Computed values

Crystal, Symmetry, Case, Functional, Remark, Result
SrLaGaO4, I4mm, -0.5% biaxial strain in the (100) plane, PBE, -, "total energy per atom referenced to zero strain 0.559 meV/atom; average in-plane normal stress (+ tensile, − compressive) -1.341 GPa"
Cd₃Hg₂S₂Te₃, "Cm, No. 8", -1.5% biaxial strain in the (001) plane, PBE+D3(BJ), -, "total energy per atom referenced to zero strain 1.495 meV/atom; average in-plane normal stress (+ tensile, − compressive) -0.642 GPa"
ordered Cd₀.₅Hg₀.₅Te, "R3m, No. 160", +3% uniaxial strain along [0001], PBE, -, total energy per atom referenced to zero strain 4.745 meV/atom; longitudinal stress in uniaxial tension (+) or compression (−) 1.386 GPa
ordered In₀.₈Al₀.₂N, "C2/m, No. 12", "+2% biaxial strain in the (001) plane, other dimensions held", PBEsol, doubtful, total energy per atom referenced to zero strain 11.91 meV/atom
Lu₂YSc₃O₉, "P3m1, No. 156", -1.5% biaxial strain in the (0001) plane, PET-MAD-S 1.6 (machine-learned potential), -, "total energy per atom referenced to zero strain 5.391 meV/atom; average in-plane normal stress (+ tensile, − compressive) -4.908 GPa"
W3MoS7Se, P3m1, -1% biaxial strain in the (0001) plane, MACE-MPA-0+D3(BJ) (machine-learned potential), -, "total energy per atom referenced to zero strain 3.661 meV/atom; average in-plane normal stress (+ tensile, − compressive) -3.272 GPa"
InF3, Pm-3m, -3.6% biaxial strain in the (001) plane, r2SCAN, -, "total energy per atom referenced to zero strain 45.11 meV/atom; average in-plane normal stress (+ tensile, − compressive) -11.73 GPa"
HfWO5, Pm, +1.2% shear strain between [010] and [001], PET-MAD-S 1.6 (machine-learned potential), -, total energy per atom referenced to zero strain -0.510 meV/atom; shear stress 0.455 GPa